| Formula | System | Functional | Remark | Smallest of the three pseudocubic lattice parameters [Å] | Middle pseudocubic lattice parameter [Å] | Longest pseudocubic lattice parameter [Å] |
|---|---|---|---|---|---|---|
| tetragonal HfO₂ (P42/nmc) | in-plane lattice fixed to the polar phase's (111) plane at -1% biaxial strain, most stable orientation of this phase | DFT (LDA) | not checked against measurements | 4.989 | 4.991 | 5.106 |
| Y-doped, O-deficient tetragonal Hf₀.₅Zr₀.₅O₂ (P42/nmc) with Y on 6.25% of cation sites and compensating vacancies on 1.56% of O sites | on a (111) polar-phase template at 0% epitaxial strain, in its own energetically favored orientation, one Hf₁₅Zr₁₅Y₂O₆₃ quasirandom configuration | r2SCAN+rVV10 | not checked against measurements | 5.076 | 5.090 | 5.182 |
| cerium-doped ZrO₂, monoclinic P21/c polymorph, 6.25% cation-site doping | on a (001) polar-phase template at +2% epitaxial strain, in its own energetically favored orientation, one Zr₃₀Ce₂O₆₄ quasirandom configuration | DFT-PBEsol | not checked against measurements | 5.173 | 5.179 | 5.379 |
| La-doped tetragonal ZrO₂ (P42/nmc, 6.25% cation substitution, 1.56% of O sites vacant for charge compensation) with dopants sequentially filling adjacent cation planes perpendicular to the b axis of the polar phase | unstrained Zr₃₀La₂O₆₃ supercell | DFT-PBEsol | not checked against measurements | 5.112 | 5.116 | 5.180 |
| silicon-doped ZrO₂, monoclinic P21/c polymorph, 6.25% cation-site doping | on a (111) polar-phase template at 0% epitaxial strain, in its own energetically favored orientation, one Zr₃₀Si₂O₆₄ quasirandom configuration | DFT-PBEsol | not checked against measurements; the monoclinic phase is strongly distorted | 5.051 | 5.174 | 5.400 |
| Si-substituted HfO₂ with the tetragonal P42/nmc structure and an Si cation fraction of 12.5% | no applied stress, one SQS realization with cell contents Hf₂₈Si₄O₆₄ | DFT (LDA) | not checked against measurements; the tetragonal cell is distorted, and is tetragonal only on average | 4.964 | 4.980 | 5.149 |
| antipolar orthorhombic (Pbca) Hf₀.₅Zr₀.₅O₂ doped with 3.12 cat.% Ca, charge-compensated by oxygen vacancies on 1.56% of the O sites | on a (001) polar-phase template at -3% epitaxial strain, in its own energetically favored orientation, one Zr₁₆Hf₁₅CaO₆₃ quasirandom configuration | DFT (r2SCAN) | not checked against measurements | 4.904 | 5.111 | 5.306 |
| Pca2₁ HfO₂ with 6.25% Si on the cation sites | on a (001) polar-phase template at +1% epitaxial strain, in its own energetically favored orientation, one Hf₃₀Si₂O₆₄ quasirandom configuration | r2SCAN+rVV10 | not checked against measurements | 4.964 | 5.037 | 5.323 |